compound & symmetry & functional & ΔEf [eV/atom] \\
\hline
rhombohedral Mg₁₃GeO₁₂ & R3̄m, no. 166 & PBEsol & -2.54 \\
tetragonal WZrO₄ & I4₁/amd, no. 141 & r2SCAN+U & -2.87 \\
rhombohedral ordered Zr₀.₅Ti₀.₅N & R3̄m, no. 166 & r2SCAN+rVV10 & -1.97 \\
monoclinic TiIn₂S₅ & C2/m, no. 12 & r2SCAN+rVV10 & -0.98 \\
CuBe2GaS4 & I-4 & HSE06 & -0.95 \\
tetragonal ordered Ta₀.₅Nb₀.₅Ni₃ & P4/mmm, no. 123 & revTPSS & -0.33 \\
orthorhombic Ir₃LiO₈ & Cmmm, no. 65 & r2SCAN & -1.03 \\
SrGe3Si4 & P-3m1 & r2SCAN & -0.16 \\
triclinic Al₃Li₅B₂Te₁₀ & P1, no. 1 & B3LYP & -0.68 \\
tetragonal GaSiAs & P4₁2₁2, no. 92 & r2SCANh & -0.20 \\
CaP4 & P41212 & r2SCAN+rVV10 & -0.57 \\
rhombohedral ordered Mg₀.₈Zn₀.₂S & R3m, no. 160 & HSE06 & -1.44 \\
K2TlP7 & Cc & r2SCAN+rVV10 & -0.33 \\
BeGeAs2 & Pmc21 & r2SCAN & -0.23 \\
HgZn2Se3 & Imm2 & r2SCAN & -0.64 \\
trigonal HgBS & P3̄m1, no. 164 & r2SCAN+rVV10 & -0.28 \\